DFT results

## heavily doped GaP (F-43m) with 1.56% substitution of Ga by Sn ([Sn] = 3.9×10²⁰ cm⁻³), periodic array of neutral dopants, at the undoped r2SCAN lattice
r2SCAN meta-GGA results
remark: not checked against measurements
SOC-induced change in E_F − E_CBM (undoped host, rigid-band approximation, same electron concentration): 0.000 eV